LDA predicts that a neutral Cr monovacancy in AuInCr4S8 (F-43m) (28-atom supercell, referenced to the pure elements) (remark: doubtful: it includes the strain energy of another functional's geometry) has an E_f of 2.62 eV.
r²SCAN gives Au3Cu (R-3m) an electronic DOS in a window of about ±0.2 eV centered on the Fermi energy of 0.275 states/eV per atom and an average Fermi velocity of 12.53 10⁵ m/s.
optPBE-vdW predicts that an isolated sheet of VTe3 (P21/m) (1L) has a cleavage energy of 0.42 J m-2.
r²SCAN gives P substituting for Te in Cu2ZnSnSe3Te (Cm) (1 out of 4) an electronic DOS in a window of about ±0.4 eV centered on the Fermi energy of 0.279 states/eV per atom.
HSE06 gives the (110) surface of IrAu8 (I4/mmm) (18.2 Å film) a computed E_gap of 0.00 eV.
GFN1-xTB (tight binding) gives InAl3As2P2 (Pmm2) a volume per atom of 22.5 Å³/atom.
r²SCAN gives Cu substituting for Ni (site 2 of 3) in Co2Pt2Ni3 (R3m) (8.33% Cu-doped) an electronic DOS in a window of about ±0.4 eV centered on the Fermi energy of 0.956 states/eV per atom, a spin polarisation in the vicinity of the Fermi level of -69.70 % and a maximum site-projected spin moment of 2.009 μ_B.
optB88-vdW gives Hf substituting for Zr in ZrTi2N3 (P-3m1) (1 out of 8) an electronic DOS in a window of about ±0.4 eV centered on the Fermi energy of 0.398 states/eV per atom.
PET-OMat-S (machine-learned potential) predicts that Mg2PtSn (P63/mmc) has an E_f of -0.55 eV/atom.
MS-B86bl predicts that the (100) surface plane of TaNb2Si2 (P4/mbm) (film thickness 10.0 Å) (remark: doubtful: it includes the strain energy of another functional's geometry) has an E_surf of 2.53 J m-2.
LDA predicts that the (110) surface of RuPtZnAl (F-43m) (17.0 Å film) has a computed E_gap of 0.00 eV.
r²SCAN gives Ca2Rh3Pt (R-3m) an electronic DOS in a window of about ±0.4 eV centered on the Fermi energy of 0.764 states/eV per atom.